First-principles data

Calculations on MgVSiO₄ (Imma) with r²SCAN+U yield a theoretical density of 4.09 g/cm^3 and a decomposition energy ΔE_d (compound minus competing phases) of 29 meV/atom.
With r²SCAN+rVV10, we obtain for BiInS2 (Cmcm) a theoretical density of 6.53 g/cm^3, a decomposition energy ΔE_d (compound minus competing phases) of 56 meV/atom, a cohesive energy (E_coh) of 3.36 eV per atom and a Fermi-level density of states of 0.09 per eV per atom.
Calculations on Mn₂AsF (I2₁2₁2₁) with r2SCAN meta-GGA yield a theoretical density of 5.04 g/cm^3, a decomposition energy ΔE_d (compound minus competing phases) of 179 meV/atom and a cohesive energy (E_coh) of 3.73 eV per atom.
Calculations on Hg₃BeS₄ (I4̄2m) with r2SCAN meta-GGA yield a theoretical density of 6.85 g/cm^3, a decomposition energy ΔE_d (compound minus competing phases) of 51 meV/atom and a cohesive energy (E_coh) of 2.55 eV per atom.
With r2SCAN meta-GGA, we obtain for ordered Sn₃Sb₀.₅As₃.₅ (R3̄) a theoretical density of 6.74 g/cm^3, a decomposition energy ΔE_d (compound minus competing phases) of 40 meV/atom, a cohesive energy (E_coh) of 3.04 eV per atom and a Fermi-level density of states of 0.35 per eV per atom.
With r²SCAN+rVV10, we obtain for BaSn₂Te₃ (P3̄m1) a theoretical density of 5.89 g/cm^3, a decomposition energy ΔE_d (compound minus competing phases) of 62 meV/atom and a cohesive energy (E_coh) of 3.61 eV per atom.
With r2SCAN meta-GGA, we obtain for Hf₆InSb (Pm3̄) a theoretical density of 12.60 g/cm^3, a decomposition energy ΔE_d (compound minus competing phases) of 92 meV/atom, a cohesive energy (E_coh) of 5.61 eV per atom and a Fermi-level density of states of 1.06 per eV per atom.
Calculations on TaO(AsO₄) (Cc) with r2SCAN meta-GGA yield a theoretical density of 5.87 g/cm^3, a decomposition energy ΔE_d (compound minus competing phases) of 13 meV/atom and a cohesive energy (E_coh) of 5.79 eV per atom.
Calculations on PtTaN₂ (P6₃/mmc) with r2SCAN meta-GGA yield a theoretical density of 13.18 g/cm^3, a decomposition energy ΔE_d (compound minus competing phases) of 287 meV/atom, a cohesive energy (E_coh) of 6.39 eV per atom and a Fermi-level density of states of 0.19 per eV per atom.
Calculations on LiVMo2Se6 (P63/mcm) with r2SCAN meta-GGA yield a theoretical density of 5.89 g/cm^3, a decomposition energy ΔE_d (compound minus competing phases) of 46 meV/atom and a cohesive energy (E_coh) of 4.14 eV per atom.
With r²SCAN+rVV10, we obtain for Cs3AlBi2 (P21/c) a theoretical density of 4.99 g/cm^3, a decomposition energy ΔE_d (compound minus competing phases) of 21 meV/atom and a cohesive energy (E_coh) of 2.35 eV per atom.
With r2SCAN meta-GGA, we obtain for TlIr₃Sb₂Te₆ (C2/m) a theoretical density of 8.72 g/cm^3, a decomposition energy ΔE_d (compound minus competing phases) of 91 meV/atom and a cohesive energy (E_coh) of 3.81 eV per atom.
With r2SCAN meta-GGA, we obtain for HfZrCN (R3m) a theoretical density of 9.97 g/cm^3, a decomposition energy ΔE_d (compound minus competing phases) of 8 meV/atom, a cohesive energy (E_coh) of 7.68 eV per atom and a Fermi-level density of states of 0.23 per eV per atom.
Calculations on LaMn₂ThTe₈ (P4mm) with r²SCAN+rVV10 yield a theoretical density of 6.42 g/cm^3, a decomposition energy ΔE_d (compound minus competing phases) of 17 meV/atom, a cohesive energy (E_coh) of 4.10 eV per atom and a Fermi-level density of states of 0.14 per eV per atom.
Calculations on TlAgBi2Te4 (R-3m) with r²SCAN+rVV10 yield a theoretical density of 8.11 g/cm^3 and a cohesive energy (E_coh) of 2.84 eV per atom.
Calculations on NaGa4F12 (Im-3) with r2SCAN meta-GGA yield a theoretical density of 4.04 g/cm^3, a cohesive energy (E_coh) of 4.10 eV per atom and a Fermi-level density of states of 0.061 per eV per atom.
With r²SCAN+rVV10, we obtain for Sm2Hg2W3O12(SO4) (P1) a theoretical density of 7.48 g/cm^3 and a decomposition energy ΔE_d (compound minus competing phases) of 34 meV/atom.
Calculations on Rb₅Li₈Mg₆H₈F₁₇ (Amm2) with r²SCAN+rVV10 yield a theoretical density of 3.23 g/cm^3, a decomposition energy ΔE_d (compound minus competing phases) of 33 meV/atom and a cohesive energy (E_coh) of 3.86 eV per atom.
With r2SCAN meta-GGA, we obtain for La₂Y (Cmcm) a theoretical density of 5.64 g/cm^3, a cohesive energy (E_coh) of 3.99 eV per atom and a Fermi-level density of states of 1.30 per eV per atom.
Calculations on YCdZn2P3 (Cmc21) with GGA-PBEsol yield a theoretical density of 5.07 g/cm^3 and a decomposition energy ΔE_d (compound minus competing phases) of 19 meV/atom.
With r2SCAN meta-GGA, we obtain for Hg₄PbBi₃ (I4/mmm) a theoretical density of 12.16 g/cm^3, a cohesive energy (E_coh) of 1.29 eV per atom and a Fermi-level density of states of 0.506 per eV per atom.
With r2SCAN meta-GGA, we obtain for Ga₃Al₄ (R3̄m) a theoretical density of 4.51 g/cm^3, a decomposition energy ΔE_d (compound minus competing phases) of 47 meV/atom, a cohesive energy (E_coh) of 3.23 eV per atom and a Fermi-level density of states of 0.37 per eV per atom.
Calculations on CoGaO₃ (C2/m) with r2SCAN meta-GGA yield a theoretical density of 6.04 g/cm^3, a decomposition energy ΔE_d (compound minus competing phases) of 58 meV/atom and a cohesive energy (E_coh) of 4.87 eV per atom.
Calculations on HoYO2(O2) (Cm) with r2SCAN meta-GGA yield a theoretical density of 6.92 g/cm^3 and a decomposition energy ΔE_d (compound minus competing phases) of 1 meV/atom.